First-principles data

reaction HCOOH* → HCO* + OH* on Ru(10-15) precovered with 0.6 cymene per nm², 1.69 nm² cell, cymene: p-cymene by r2SCAN+rVV10//rev-vdW-DF2 (remark: the same calculation in rev-vdW-DF2 missed its lab check on clean surfaces' barriers; the search may have missed a lower arrangement of the layer) → activation energy of the reverse reaction from the separately adsorbed products 1.64 eV
adlayer of IrCp on Al/Ir-terminated IrAl(110), surface cell area 1.79 nm² by rev-vdW-DF2 → electron work function at a surface coverage of 0.6 nm⁻² 4.62 eV, mean Bader partial charge summed over each adsorbate, at 0.6 adsorbates per square nanometer -0.75 e, electron work function at a surface coverage of 1.1 nm⁻² 4.03 eV, mean Bader partial charge summed over each adsorbate, at 1.1 adsorbates per square nanometer -0.14 e, electron work function at a surface coverage of 1.7 nm⁻² 3.78 eV, mean Bader partial charge summed over each adsorbate, at 1.7 adsorbates per square nanometer -0.19 e